Calculated properties

With HSE06, we obtain for a Ni substitutional on Mo (Ni(Mo)) in 2H-molybdenum disulfide a closest nickel–sulfur distance, charge state -4 of 2.18 Å and a Ni dopant offset from the lattice site at q = -4 of 0.60 Å.
With r2SCAN+rVV10, we obtain for a Ni interstitial defect (Niᵢ) in wurtzite cadmium sulfide a closest nickel–sulfur distance, charge state +2 of 2.27 Å and a closest nickel–sulfur distance, charge state +1 of 2.25 Å.